First-principles data

[transition-state theory on r2SCAN+rVV10] amorphous TiO2, one H2 molecule (remark: not checked against measurements; a learned potential made the glass; for the intact gas, which may also react with the glass; uncertain by an order of magnitude or more; a real film may be far more permeable; in some cells a lower path may be missing): log10 of the permeability in mol/(m s Pa) (dilute gas, 25 °C, median over 5 cells) = -40.3, log10 of the permeability in mol/(m s Pa) (dilute gas, 200 °C, median over 5 cells) = -30.4, log10 of the permeability in mol/(m s Pa) (dilute gas, 400 °C, median over 5 cells) = -25.5
[harmonic transition-state theory on r2SCAN+rVV10//rev-vdW-DF2] SiClI3* ⟶ SiClI2* + I* at the Ni-terminated (100) facet of δ-phase Ni2Si (lattice constants b < a < c) (remark: the same calculation in rev-vdW-DF2 missed its lab check on barriers; a bond is so stretched that an adsorbate may be little more than its pieces; the saddle has no imaginary mode on a rigid slab; the barrier may be too low, as DFT didn't follow the whole path; the saddle is mainly another motion than the bond's breaking): log10 of the backward rate constant in s⁻¹ (300 °C, per site at unit coverages) = -8.4
[r2SCAN with HSE06 band edges] zinc-blende GeSi, substitutional O impurity at the Ge site (remark: a less sure level): transition level above valence band (0/-1) = 0.61 eV, transition level below conduction band (0/-1) = 0.48 eV
[HSE06 (relaxed in HSE06)] H at an interstitial site in amorphous In-Ga oxide (In:Ga = 1:5 at. ratio), 180-atom supercell, sample 6, E_F at the CBM, referenced to ½H2 (remark: a learned potential made the glass; not checked against measurements): formation energy at the most stable site (charge +1) = -0.73 eV, formation energy at the most stable site (charge -1, counting only the hydride at -1) = 0.59 eV
[HSE06-D3(BJ)//r2SCAN+rVV10] (111) facet of SrF2, ligand transfer F* + Al(CH3)3 → CH3* + AlF(CH3)2, which hands CH3 to a top Sr atom (originally bonded to 7 F), surface area of 1.29 nm² per cell (remark: r2SCAN+rVV10 missed its lab check on barriers; no saddle was found; the ligand ends on another atom): activation barrier (from the adsorbed state) = 2.89 eV
[PBEsol on HSE06 geometries] 4H-SiC, complex formed by a Si-on-C antisite defect and a vacancy on the C sublattice, 4H polytype, charge -1, spin 1/2, on the quasi-cubic site of C and the quasi-cubic site of C, about C1 symmetry, nucleus: Si with 4 C at 1.89 to 1.90 Å, 6.07 Å from the atom with the most spin (remark: the isotropic part lacks core polarization): isotropic ²⁹Si hyperfine coupling a = -17.4 MHz, axial ²⁹Si hyperfine coupling b (A∥ = a + 2b) = -2.85 MHz
[ωB97M-V//ωB97X-D3(BJ)] MoF4Cl⁺ + Cl + 2e⁻ channel in electron ionization of gaseous MoF4Cl2 (remark: not checked against measurements): thermochemical threshold energy at 0 K = 11.48 eV
[B2GP-PLYP-D3(BJ)//ωB97X-D3(BJ)] gas-phase dissociative ionization e⁻ + InEt → In + C2H5⁺ + 2 e⁻ (remark: not checked against measurements): thermochemical threshold energy at 0 K = 10.03 eV
[HSE06-D3(BJ) on r2SCAN+rVV10 geometries] 8-monolayer-thick WS2 film with AbA BcB CaC AbA BcB CaC AbA BcB stacking order, site letters run upward through the stack, cations lowercase and anions uppercase (remark: not checked against measurements): electrostatic potential step (vacuum above minus below) = -344.2 mV, out-of-plane 2D polarization (positive upward) = -3.048 pC/m
[HSE06 on r2SCAN geometries] amorphous form of InGaZnO4, Ga atom (bonded to 4 O; 3.74 Å from the defect) at an O vacancy holding one H (charge -1; as H on metal; the missing O was bonded to 1 In and 3 Zn; nearest metals In at 1.4 Å, Zn at 2.2 Å, Zn at 2.4 Å, Zn at 3.0 Å and In at 3.2 Å) (remark: such values missed their lab check; a learned potential made the glass; metals trap two of the electrons, and in HSE06 such forms are almost never as stable as charge +1; includes a lasting rearrangement of the glass): quadrupole coupling C_Q of ⁷¹Ga = -22.4 MHz
[transition-state theory on rev-vdW-DF2//r2SCAN+rVV10] amorphous Si3N4 with 4.3×10¹⁴ cm⁻² NH2 and 4.3×10¹⁴ cm⁻² NH, reaction Ru(C6H6)(chd) → Ru(C6H6)* + chd (Ru(C6H6)(chd) = (benzene)(1,3-cyclohexadiene)ruthenium) at a full inhibitor layer of acetic acid (bound by AcOH + NH2* → C2H3O2* + NH3; 4.3 per nm²), less one molecule per cell,, in-plane cell area 1.16 nm², pressure of the gas 10 Pa (remark: not checked against measurements; from a constrained structure, not a true saddle; its edge-sharing tetrahedra may be unusually reactive; one patch of a glass that a learned potential made; the constraint may raise the top; the slab has a lower form; with estimated vibrations): log10 of the net rate per site in s⁻¹, ignoring competing reactions (150 °C) = -34.1, log10 of the net rate per site in s⁻¹, ignoring competing reactions (250 °C) = -27.7, log10 of the net rate per site in s⁻¹, ignoring competing reactions (350 °C) = -23.4
[non-spin-polarized r2SCAN+rVV10//rev-vdW-DF2 in VASP] reaction CH3C(CH2)CHC(CH3)CH2O* → dmpd* + O* on Ru(0001), dmpd: 2,4-dimethylpentadienyl (remark: the same calculation in rev-vdW-DF2 missed its lab check; these minima needn't be the lowest): forward barrier from the local minimum just before the transition state = 0.699 eV, reverse barrier from the local minimum just after the transition state = 1.625 eV
[LAK + Landauer transport] interstitial B atom at the (310) boundary of a Σ5 [001] symmetric tilt bicrystal of CsCl-type NiAl, 3.86 solute atoms/nm² (remark: the same calculation in r2SCAN missed its lab check on pure metals' clean boundaries): specific resistance added to the clean boundary's = 0.264 fΩ m², specific resistance = 0.858 fΩ m², mean electron reflection probability = 46.1 %, Landauer conductance per area = 0.5376 ×10¹⁵ S/m²
[rev-vdW-DF2] Co(CO) adsorbed on Co/Si-terminated CoSi(100) (remark: this method missed its lab check): formation energy (against Co(s), CH4(g), H2O(g) and H2(g)) = 1.70 eV
[ωB97X-D3(BJ)] the gas-phase abstraction In(CH3)3 + CH3 → In(CH2)(CH3)2 + CH4: C-H distance (reacting bond in the first reactant) = 1.10 Å, C-H Mayer bond order (reacting bond in the first reactant) = 0.95, Hirshfeld charge on the In in the first reactant = 0.60 e, Hirshfeld charge on the C at the reaction site in the first reactant = -0.31 e
[r2SCAN+rVV10] FSG dielectric (SiOF) with [F] = 7 at.% (Si36F8O68), reaction Si-O + H2O → Si-OH + H-O of one molecule with one Si-O bond, lowest value found among bonds of this type (remark: barely checked against measurements; the glass is a bond-switching model; probably about 0.2 eV too low, to judge by coupled cluster on molecules): transition-state energy (relative to the free gas and the empty glass) = 0.47 eV
[r2SCAN+rVV10] aminated monoclinic HfO2(001), with 3.8 bridging NH2 and 3.8 bridging OH per nm², after replacing 2.8 NH2 per nm² by Br, surface area of 1.05 nm² per cell (remark: from a provisional projection; the starting surface has a lower form): mean Br-Hf ICOHP (added Br bonded to 1 Hf) = -3.96 eV, mean Br-Hf bond order ICOBI (added Br bonded to 1 Hf) = 0.71
[r2SCAN+rVV10//rev-vdW-DF2] elementary step CHCHC* + * → CHCC* + H* on Al3Ti(110) with Al termination (remark: the same calculation in rev-vdW-DF2 missed its lab check; the surface itself rearranges; the saddle is mainly another motion than the bond's breaking): activation barrier from the adsorbed reactant = 1.38 eV
[ωB97M(2)//PBE0-D3(BJ)] gas-phase reaction Ti(NHtBu)4 → Ti(NHtBu)3 + NHtBu (remark: not checked against measurements): bond dissociation enthalpy at 298 K = 347.7 kJ/mol
[a collision-limit estimate on CCSD(T)//PBE0-D3(BJ)] gas-phase reaction Ru(CO)4(SMe2) → Ru(CO)3(SMe2) + CO (remark: not checked against measurements): log10 of an upper bound on the high-pressure rate constant in s⁻¹ (200 °C) = 6.0, log10 of an upper bound on the high-pressure rate constant in s⁻¹ (300 °C) = 8.0, log10 of an upper bound on the high-pressure rate constant in s⁻¹ (400 °C) = 9.5
[r²SCAN] Si replacing Co at the Σ5 (310) symmetric tilt boundary about [001] in fluorite-structured CoSi2, occupying an Co lattice site 1.3 Å away from the interface plane, one antisite in 0.89 nm² (remark: not checked against measurements): segregation energy from a substitutional site in bulk CoSi2 (negative if bound) = -0.03 eV
[a mean-field microkinetic model on RPBE//rev-vdW-DF2 (worse than guessing on published processes)] thermal ALD of Ir on Ir(211) from Ir(CH2CHCH2)3, then N2H4, doses: 10 Pa for 2 s then 100 Pa for 10 s, with 5 s purges (remark: this model missed its lab check; every site acts as a step edge in the model; the precursor already loosens a ligand as it lands; the model has no sink for the precursor's carbon, so any that stays limits growth; no sign that the precursor is stable): highest temperature of the ALD window (scanned from 50 to 400 °C) = 275 °C
[ωB97M-V/C-PCM//B3LYP-D4] the aqueous cleavage of the Si-Si bond of Si(GeH3)2(OH)-SiH3 (a cluster model of SiGe) by F⁻, 3 further explicit waters, etchant at 1 mol/L, associative path (remark: this method missed its lab check): Gibbs energy of the reactant complex relative to the separated reactants (25 °C) = 20.4 kJ/mol, Gibbs energy of the first transition state relative to the separated reactants (Si-F forms, 25 °C) = 29.1 kJ/mol, Gibbs energy of the first intermediate relative to the separated reactants (adduct, 25 °C) = 18.6 kJ/mol, Gibbs energy of the second transition state relative to the separated reactants (Si-Si breaks, 25 °C) = 61.3 kJ/mol, Gibbs energy of the second intermediate relative to the separated reactants (with the bond broken and a new group on the center, 25 °C) = 51.4 kJ/mol, Gibbs energy of the product complex relative to the separated reactants (25 °C) = -61.4 kJ/mol
[rev-vdW-DF2] Mo/N-terminated β-Mo2N(001) with adsorbed Mo(HF)(NH)F5 (remark: a bond is so stretched that an adsorbate may be little more than its pieces; some starts fell apart, so it may be short-lived): shortest bond from adsorbate F to surface Mo = 2.05 Å, shortest bond from adsorbate N to surface Mo = 2.04 Å, longest Mo-F bond length within the adsorbate = 2.16 Å, Mo-N bond length within the adsorbate = 1.89 Å
[HSE06 on r2SCAN+rVV10 geometries] Mg and Sn co-doped wurtzite AlN (12.5% and 12.5% of cation sites, respectively), σ = 0, Al36Mg6Sn6N48 SQS (one configuration), homogeneous P reversal, wurtzite → h-BN-like → inverted wurtzite: computed band gap (at the transition state) = 3.0 eV
[ωB97M-V//ωB97X-D3(BJ)] gaseous RhMe2, name: dimethylrhodium: Rh 4d share of the extra electron's orbital in the relaxed anion = 62 %, Rh 5s share of the extra electron's orbital in the relaxed anion = 29 %, C 2p share of the extra electron's orbital in the relaxed anion = 7 %, root-mean-square radius of the extra electron's orbital in the relaxed anion = 1.6 Å
[ωB97X-D3(BJ)] gaseous hmds, name: bis(trimethylsilyl)aminyl radical: least positive Hirshfeld charge on one CH3 group = -0.09 e, most positive Hirshfeld charge on one CH3 group = -0.08 e, Hirshfeld charge on each Si atom = 0.41 e, Hirshfeld charge on the N atom = -0.32 e, lowest Hirshfeld spin population on one CH3 group = 0.00, highest Hirshfeld spin population on one CH3 group = 0.04
[HISS] V_O near the interface of Al2O3 with cation-terminated In0.5Ga0.5As(001), 0.1 Å into the In0.5Ga0.5As from interface 1, the upper cation-terminated (001) face of In0.5Ga0.5As against Al2O3, total charge 0, reaction: the O vacancy + H2 → 2 H on its cations (remark: one path at one site in one model; an end point may not be fully relaxed; not checked against measurements): energy of the initial state relative to the neutral site alone and H2 in the gas = 0.06 eV, energy of the transition state relative to the neutral site alone and H2 in the gas = 2.21 eV, energy of the final state relative to the neutral site alone and H2 in the gas = 1.22 eV
[rev-vdW-DF2] Al(C2H5)2I adsorbed on Al-terminated Al3Ta(110) (remark: this method missed its lab check; some starts fell apart, so it may be short-lived): adsorption energy (negative if bound) = -1.79 eV, formation energy (against Al(s), CH4(g), HI(g) and H2(g)) = 0.04 eV
[ωB97M-V//ωB97X-D3(BJ)] the gas-phase dissociation ZrCp(NMe2)2⁻ → Zr(NMe2)2 + Cp⁻ (remark: not checked against measurements; a ground state's spin is unsure; spin-contaminated; more diffuse functions might bind the anion more; the ion is at best metastable): dissociation energy at 0 K = 2.71 eV
[CCSD(T)//PBE0-D3(BJ)] gas-phase reaction CHCl3 → CHCl2 + Cl: bond dissociation enthalpy at 298 K = 305.0 kJ/mol
[PBEsol on r2SCAN geometries] CuAl2 in I4/mcm, Mg on Al's site (remark: not checked against measurements): solution energy (against bulk Mg and bulk Al) = 0.21 eV